As2K2Si [#72] by r²SCAN+rVV10 → magnetic moment 0.00 μB per atom
Cd2Cl2F5Rb3 [#139] by r2SCAN → magnetic moment 0.00 μB per atom
palladium antimonide Pd2Sb [#189] by r2SCAN → magnetic moment 0.00 μB per atom
BS2W2 [#194] by r2SCAN → magnetic moment 0.00 μB per atom
ordered Mg0.25Cd0.75Cl2 [#164] by r²SCAN+rVV10 → magnetic moment 0.00 μB per atom
ordered Cd0.2Zn0.8Cl2 [#86] by r²SCAN+rVV10 → magnetic moment 0.00 μB per atom
titanium nickel silicide TiNi2Si2 [#139] by r2SCAN (remark: the magnetic order is undecided) → magnetic moment 0.07 μB per atom
L12 LaSn3 [Pm-3m] by PBE → magnetic moment 0.00 μB per atom
manganese copper antimonide MnCuSb [#216] by r2SCAN → magnetic moment 0.00 μB per atom
Ba2MnO6Te [#225] by r²SCAN+U → magnetic moment 0.00 μB per atom
AsCuLaSb [#129] by PBEsol → magnetic moment 0.00 μB per atom
sodium zirconium fluoride Na2ZrF6 [#15] by r2SCAN → magnetic moment 0.00 μB per atom
HLiO [#164] by r²SCAN+rVV10 → magnetic moment 0.00 μB per atom
thorium tin sulfide ThSnS3 [#62] by r²SCAN+rVV10 → magnetic moment 0.00 μB per atom
Ca2YNi2 [R-3] by r2SCAN → magnetic moment 0.00 μB per atom
CsBa2PtAg5 [P-6m2] by r2SCAN → magnetic moment 0.00 μB per atom
zirconium nickel telluride ZrNi2Te [#225] by PBE → magnetic moment 0.00 μB per atom
Mg-Cu-Al compound MgCu4Al8 [#139] by r2SCAN → magnetic moment 0.00 μB per atom
potassium copper scandium telluride KCuSc2Te4 [#10] by r²SCAN+rVV10 → magnetic moment 0.00 μB per atom
BaCO3 [#59] by r2SCAN → magnetic moment 0.00 μB per atom
Y5Pb3 [P63/mcm] by PBE → magnetic moment 0.00 μB per atom
Er-Cr-Al compound ErCr4Al8 [#139] by r2SCAN (remark: 4f moments left out) → magnetic moment 0.00 μB per atom
B2Ir2Si [#139] by PBE → magnetic moment 0.00 μB per atom
Zr-Ga-Al compound ZrGa2Al [#123] by r2SCAN → magnetic moment 0.00 μB per atom